Simulation summary

| Crystal | Symmetry | expt. | Method | Magnetization M [μB/atom] |
|---|---|---|---|---|
| La5Y | #65 | - | DFT (r2SCAN) | 0.00 |
| Ba2InZrTe5 | #36 | - | r2SCAN+rVV10 | 0.00 |
| V2PdPt3 | #65 | - | DFT (r2SCAN) | 0.00 |
| Ac2Fe3CoSi4 | #115 | - | DFT (r2SCAN) | 0.00 |
| Ti6RhAl2 | #189 | - | DFT (r2SCAN) | 0.00 |
| LiSc2RuO6 | #14 | - | DFT (r2SCAN) | 0.00 |
| CsAg2CeF8 | #97 | - | DFT (r2SCAN) | 0.08 |
| La2IrPt3As4 | P-4m2 | - | DFT (r2SCAN) | 0.04 |
| Cs2Pa2PuTe6 | #12 | - | r2SCAN+rVV10 | 0.73 |
| BaNiIrAs2 | #119 | - | DFT (r2SCAN) | 0.00 |
| Cr3SBr7 | #156 | - | r2SCAN+U+rVV10 | 0.82 |
| Ba2MgRh4Sb3 | #115 | - | DFT (r2SCAN) | 0.08 |
| WMnPt2 | #123 | - | DFT (r2SCAN) | 0.00 |
| Fe | #227 | Fe (bcc, Im-3m): saturation moment per atom 2.2 μB | DFT (r2SCAN) | 2.71 |
| KNaMoF6 | #163 | - | r2SCAN+U | 0.22 |
| Sr3ScCrO6 | #167 | - | r2SCAN+U | 0.00 |
| Mn2WGe | #47 | - | DFT (r2SCAN) | 0.00 |
| NiPdF6 | #148 | saturation moment per atom 0.177 μB (LiSbF6 type, 4.2 K, magnetization vs 1/H) | r2SCAN+U | 0.25 |
| K4Pa3UN8 | #166 | - | DFT (r2SCAN) | 0.00 |
| Mn2Rh4GaAl | P4/mmm | - | DFT (r2SCAN) | 0.00 |
| ScFe3 | #166 | - | DFT (r2SCAN) | 1.56 |
| C8H14CuN4O8 | #14 | - | r2SCAN+rVV10 | 0.03 |
| Rb4Ce3BiTe8 | #166 | - | r2SCAN+rVV10 | 0.19 |
| GdZnInTe3 | #63 | - | r2SCAN+rVV10 | 0.00 |
| Ba3CuPtO6 | #15 | - | DFT (r2SCAN) | 0.00 |
| Fe(N2H5)2(SO4)2 | #2 | - | r2SCAN+U+rVV10 | 0.00 |
| Rb3MnS3 | #14 | - | r2SCAN+rVV10 | 0.00 |
| K3PaV2O8 | C2/m | - | DFT (r2SCAN) | 0.00 |
| CrSnO2 | #166 | - | r2SCAN+U | 0.75 |
| Fe7Al4Ge6 | #229 | - | DFT (r2SCAN) | 0.57 |
| Sr2MnPt3Si4 | #115 | - | DFT (r2SCAN) | 0.35 |
| Ag2CuF4 | #65 | - | DFT (r2SCAN) | 0.14 |